Calculated properties

compound; space group; system; theory; work function [eV]
(100) Heusler Pd₂MnAl surface; Fm3̄m; top layer MnAl, then 2 Pd; r2SCAN meta-GGA; 3.83
(110) monoclinic barium diazenide surface; C2/c; top layer N, then N; r2SCAN meta-GGA; 2.61